Calculated properties

Calculations on the band of the antisymmetric deformation of CH3 bonded to O (6 modes per cell) at the reacting site before the step O-Hf(OMe)3* → O-HfH(OMe)2* + H2C=O (earlier: Hf(OMe)4 monomer binds at O-H and loses OMe as MeOH) on alpha-cristobalite SiO2 (101) surface carrying 4.9 × 10¹⁴ single silanols/cm² (simulation cell of 1.6 nm²) with rev-vdW-DF2 (remark: such values missed their lab check in r2SCAN+rVV10) yield an intensity-weighted mean harmonic frequency of 1442 cm⁻¹.